DFT results

Within optB88-vdW//rev-vdW-DF2, the reaction H2O* → OH* + H* on Ru(10-15) precovered with 1.8 PhEt per nm² (1.69 nm² cell, PhEt: ethylbenzene) (remark: the same calculation in rev-vdW-DF2 missed its lab check on clean surfaces' barriers) is found to have an activation barrier relative to the adsorbed reactant of 0.67 eV and a reverse E_a relative to isolated adsorbed products of 1.54 eV.
the reaction Mo((CH3)3CN)2Cl2* → Mo((CH3)3CN)Cl2* + (CH3)3CN* on Mo(110) precovered with 2.3 (CH3)3CN per nm² (1.75 nm² cell) was studied in RPBE//rev-vdW-DF2 (remark: it may split as it lands; the barrier may be too high, as the path starts above the reactants' lowest state; the reactant is unbound in this method, so this means little), where its activation barrier relative to the adsorbed reactant equals 2.03 eV.
the reaction Ir(CH2CHCHCH2)(Cp)* → Ir(CH2CHCHCH2)* + (Cp)* on Ir(111) precovered with 5.6 NH per nm² (1.61 nm² cell) was studied in rev-vdW-DF2 (remark: this method missed its lab check on clean surfaces' barriers; the layer rearranges into a lower form than its reference; the layer has a lower arrangement that the search missed; counts from the reactant's rearranged layer; the top may be too high, as its layer is in a higher form than the reactant's; the search may have missed a lower arrangement of the layer; DFT didn't follow the whole path), where its activation barrier relative to the adsorbed reactant equals 2.32 eV.
Within optB88-vdW//rev-vdW-DF2, the splitting of an adsorbed C2H4 molecule into 2 CH2 adspecies on Rh(100) (remark: the same calculation in rev-vdW-DF2 missed its lab check) is found to have an activation barrier relative to the adsorbed reactant of 1.23 eV and an apparent activation energy relative to the gas-phase reactant of -0.16 eV.
Within optB88-vdW//rev-vdW-DF2, the reaction Ru(acac)2(CO)2* → Ru(acac)(CO)2* + acac* on Al-terminated RuAl(100) precovered with 1.9 acac per nm² (1.61 nm² cell, acac: acetylacetonate) (remark: the same calculation in rev-vdW-DF2 missed its lab check on clean surfaces' barriers; an adsorbed state may be short-lived; the barrier may be far too high, as the path may not begin at the reactant's lowest pose) is found to have an activation barrier relative to the adsorbed reactant of 1.47 eV.